Q: What does DFT (PBEsol) give for MgCdTe2 (space group R3m) ((0001) in-plane biaxial strain of -1%)?
A: The unit-cell parameter a is 4.533 Å, the c is 22.54 Å, the mass per unit volume is 4.869 g/cm3, the average nearest-neighbour interatomic distance is 2.784 Å, the minimum first-shell distance around Te is 2.775 Å and the maximum first-shell Te–neighbour separation r_max is 2.807 Å.